monoclinic Ca2Pt3O8 (space group C2/m) by DFT-r2SCAN -> formation enthalpy -1.52 eV/atom
trigonal AlCr3O6 (space group P-3m1) by r2SCAN+U -> formation enthalpy -2.55 eV/atom
MnVF6 (space group P-1) by DFT-HSE06 -> maximum absolute local magnetic moment on Mn (atomic-sphere integration) 4.22 Bohr magnetons, maximum absolute local magnetic moment on V (atomic-sphere integration) 0.85 Bohr magnetons
monoclinic C6H6S5 (space group P2_1/c) by r2SCAN+rVV10 -> ΔE_hull 173 meV/atom, E_coh per atom 4.39 eV/atom, density 1.80 g cm⁻³
cubic Ca3Mo2Si3O12 (space group Ia-3d) by r2SCAN+U shifted to the HSE06 gap -> long-wavelength limit of the optical refractive index n∞ 1.89, high-frequency relative permittivity 3.57, optical constant n at 589 nm 1.92, constringence 38, threshold energy for direct absorption of 1 per micrometer 3.93 eV, theoretical onset–gap separation (E_onset − E_gap) 0.54 eV
monoclinic C3H9NOSi (space group P2_1/c) by r2SCAN+rVV10 -> electron band mass 2.70 m0
triclinic C11H18N2O2 (space group P-1) by r2SCAN+rVV10 -> m*_DOS (electrons) 13 m0, effective DOS Nc (T = 300 K) 1.2e+21 cm⁻³, gap to the next-higher conduction band 0.03 eV, mh* 7.0 m0, hole DOS mass mdh 9.1 m0, effective density of states in the valence band at 300 K 6.9e+20 cm⁻³
tetragonal Y2Au3Ga4Al (space group P-4m2) by DFT-r2SCAN -> partial DOS of Y 4d states at EF per eV and Y atom 0.64, partial DOS of Au 5d states at EF per eV and Au atom 0.087, partial DOS of Ga 4s states at EF per eV and Ga atom 0.026, partial DOS of Ga 4p states at EF per eV and Ga atom 0.35, partial DOS of Al 3p states at EF per eV and Al atom 0.17